TiSi (Pnma, orthorhombic), (111) surface plane, outer planes as cut: Si/Ti/Si/Si at depths of 0.0/0.1/0.8/1.1 Å, axes: 6.5 × 3.6 × 5.0 Å | optB88-vdW//rev-vdW-DF2 (remark: not checked against measurements) | vacuum work function: 4.46 eV
gas-phase reaction Ir(EtCp)(chd) + NH3 → Ir(NH2)(chd) + EtCpH, chd: 1,3-cyclohexadiene | ωB97M-V//PBE0-D3(BJ) (remark: not checked against measurements; the saddle lies below the separated products; the barrier from the reactants' complex may be much higher) | apparent enthalpy barrier of the single step at 298 K, relative to infinitely separated reactants: 178.4 kJ/mol | one-step Gibbs free energy barrier at 298 K and 1 bar relative to the separated reactants: 224 kJ/mol | one-step Gibbs free energy barrier at 500 K and 1 bar relative to the separated reactants: 256 kJ/mol | one-step Gibbs free energy barrier at 700 K and 1 bar relative to the separated reactants: 288 kJ/mol
hydroxylated (101) face of α-cristobalite SiO₂ with 4.9 OH nm⁻² present as single silanols, band of the Hf-O stretch of OH bonded to Hf (mixed with the Hf-O stretch of O bonded to two Hf; skeletal bend at Hf bonded to five O; one mode per cell) at the reacting site after the step Hf-O-H* + HfCl4 → Hf-O-HfCl3* + HCl (earlier: HfCl4 binds at O-H and loses Cl as HCl, then H2O replaces the grafted group's Cl with OH, releasing HCl (three times)), in-plane cell area of 1.6 nm² | rev-vdW-DF2 (remark: not checked against measurements; the product may have lower forms) | IR intensity per cell with the field normal to the surface: 2.7 km/mol
isolated Ir atom on suspended defect-free single-layer 2H-MoS₂, strained 4% biaxially in tension | r2SCAN+rVV10 (remark: not checked against measurements; a trap on the path costs more to leave) | penetration barrier through the sheet from the landing site: 0.92 eV
half-Heusler MgNiBi, (001)-oriented single crystal, current direction [110], completely diffuse boundary scattering at the surfaces | r2SCAN + a Boltzmann size-effect model (remark: not checked against measurements; its bulk resistivity comes from a calculation that missed its lab check) | resistivity of a 5 nm wide square wire at 295 K: 33.7 μΩ·cm | resistivity of a 10 nm wide square wire at 295 K: 21.4 μΩ·cm | resistivity of a 20 nm wide square wire at 295 K: 15.3 μΩ·cm
perovskite SrTiO3 with 1 Hf for Ti in 4 formula units, (001) film at 0% biaxial strain, space group P1, pseudocubic axes a ≤ b, single domain at 0 K and fixed strain | PBEsol (remark: the same calculation in r2SCAN+rVV10 missed its lab check; for one orientation of the dopants; the cell is polar, so this may be a frozen ferroelectric's response; omits the quantum motion that keeps real SrTiO3 non-polar) | ⟨ε_s⟩: 74.5 | zero-frequency dielectric constant for E ⊥ film plane: 51.7 | static ε_r (E ∥ a): 81.1 | b-axis static dielectric constant: 90.7 | static permittivity ε_c: 51.7
La-doped zinc-blende AlN (8.33% of cations replaced), fully relaxed, single Al₄₄La₄N₄₈ SQS | HSE06 on r2SCAN+rVV10 geometries (remark: not checked against measurements) | ΔE_v relative to wurtzite (anion alignment): -0.44 eV | conduction band edge position relative to the wurtzite conduction band edge, aligned at the anions: -0.11 eV
gas-phase dissociative electron attachment e⁻ + Rh(acac)(C2H4) → Rh(C2H4) + acac⁻, acac: acetylacetonato | ωB97M-V//ωB97X-D3(BJ) (remark: not checked against measurements) | 0 K thermochemical threshold energy: 0.66 eV
a-InGaO (In:Ga = 1:5), O atom (bonded to 1 In and 2 Ga; 3.23 Å from the defect) at an O vacancy holding one H (charge -1; as H on metal; the missing O was bonded to 1 In and 2 Ga; nearest metals Ga at 1.9 Å, In at 2.0 Å, Ga at 2.4 Å, Ga at 3.4 Å and Ga at 3.6 Å) | HSE06 on r2SCAN geometries (remark: such values missed their lab check; a learned potential made the glass; metals trap two of the electrons, and in HSE06 such forms are almost never as stable as charge +1) | ¹⁷O quadrupolar coupling constant C_Q: 4.86 MHz
gas-phase dissociative electron attachment e⁻ + CH2=CMeCOOMe → CH3C(CH2)C(O)OCH2⁻ + H, parent molecule: methyl methacrylate | B2GP-PLYP-D3(BJ)//ωB97X-D3(BJ) (remark: not checked against measurements) | 0 K thermochemical threshold energy: 3.55 eV
OH-terminated a-MoO₃ (4.1 OH/nm²) as a model for molybdenum native oxide, reaction O-H* + MoO2Br2 → O-MoOBr2(OH)*, A = 1.46 nm² per cell | HSE06-D3(BJ)//r2SCAN+rVV10 (remark: not checked against measurements; one patch of a glass that a learned potential made) | ΔE, separated reactants → adsorbed products: -0.86 eV
a-InGaO (In:Ga = 1:1), O atom (bonded to 2 In and 1 Ga; 3.29 Å from the defect) at an O vacancy (charge 0; the missing O was bonded to 3 In; nearest metals In at 1.8 Å, In at 2.0 Å, In at 2.0 Å, Ga at 3.2 Å and In at 3.6 Å) | r2SCAN (remark: such values missed their lab check; a learned potential made the glass) | ¹⁷O quadrupolar coupling constant C_Q: 3.70 MHz | η (EFG): 0.46